Calculated properties

Compound; System; Functional; Remark; Result
Sr (single atom) / free-standing pristine 1L InSe; -; rev-vdW-DF2 on r2SCAN+rVV10 geometries; "not checked against measurements; may not be converged; a trap on the path costs more to leave"; activation energy for penetration of the sheet from the site where it lands 1.03 eV
Ir(111) (clean surface); "P atom (in PH2; bonded to 2 H, and to 2 Ir of the surface) of reacted PH3 (split into PH2 (on Ir) and H (on Ir)), surface concentration Γ = 0.98 nm⁻²"; RPBE ΔSCF on r2SCAN+rVV10 geometries; "its lab check passed, but had no case like this; other products may be lower"; P 2p3/2 core-level binding energy relative to E_F (calibrated against one experimental peak) 129.96 eV
amorphous SiO2 with 4.1 OH per nm²; "reaction [C4H9O3P]H* + Hf(MeCp)2Me(OMe) → [C4H9O3P]Hf(MeCp)2(OMe)* + CH4 (Hf(MeCp)2Me(OMe) = methoxo(methyl)bis(methylcyclopentadienyl)hafnium) at a full inhibitor layer of butylphosphonic acid (bound by BuPO3H2 + OH* → PC4H10O3* + H2O; 3.4 per nm²), less one molecule per cell,, 1.45 nm² cell, gas at 10 Pa"; transition-state theory on HSE06-D3(BJ)//r2SCAN+rVV10; "not checked against measurements; from a constrained structure, not a true saddle; one patch of a glass that a learned potential made; the slab has a lower form; the true top may be higher; with estimated vibrations"; "log10 of the net turnover frequency in s⁻¹ at 150 °C, neglecting competing reactions -1.8; log10 of the net turnover frequency in s⁻¹ at 250 °C, neglecting competing reactions -2.2; log10 of the net turnover frequency in s⁻¹ at 350 °C, neglecting competing reactions -2.4"
gas-phase silylation Ni(CH2CHCH2)Cp + SiH2Cl2 → Ni(SiHCl2)Cp + CH3CHCH2; -; ωB97M-V//ωB97X-D3(BJ); "not checked against measurements; part of the path wasn't followed, so the barrier may be higher"; 298 K activation enthalpy for the singlet channel measured from the separated-reactant asymptote 54.4 kJ/mol